Crystal & Case & Theory & Remark & Monolayer (1L) 2D stiffness C11 [N/m] & Monolayer (1L) 2D stiffness C12 [N/m] \\
\hline
antiparallel bilayer SnS2 sliding from AbC AcB to AbC BaC stacking & in-plane lattice strained -2% along both axes, site letters run upward, cations lowercase and anions uppercase & DFT (LDA) & not checked against measurements & 90.0 & 24.1 \\
parallel bilayer WS2 on the sliding pathway with initial state AbA BcB and final state AbA CaC & in-plane lattice strained +4% along both axes, site letters run upward, cations lowercase and anions uppercase & DFT (LDA) & not checked against measurements & 118.3 & 25.5 \\
parallel bilayer of MoSi2N4 sliding from AbBcBbA BcCaCcB to AbBcBbA CaAbAaC stacking & sites labeled bottom to top, uppercase for anions and lowercase for cations & r2SCAN+rVV10 & not checked against measurements & 579.1 & 167.3 \\
a bilayer of α-In2Se3 (fourfold side up) on α-In2Se3 (fourfold side down) sliding from AbBcA BaCcB to AbBcA CbAaC stacking & at -1% biaxial strain, sites lettered from the bottom, anions in capitals & rev-vdW-DF2 & not checked against measurements & 70.3 & 28.9 \\
antiparallel bilayer HfS2 sliding from AbC AcB to AbC BaC stacking & P_⊥ = 1 GPa, sites bottom → top, anions uppercase & r2SCAN+rVV10 & not checked against measurements & 90.8 & 16.0 \\
a parallel bilayer of MoSe2 sliding from AbA BcB to AbA CaC stacking & at -4% biaxial strain, sites lettered from the bottom, anions in capitals & DFT (LDA) & not checked against measurements & 169.9 & 32.4 \\
an antiparallel bilayer of ZrSe2 sliding from AbC AcB to AbC BaC stacking & sites lettered from the bottom, anions in capitals & r2SCAN+rVV10 & not checked against measurements & 72.7 & 13.8 \\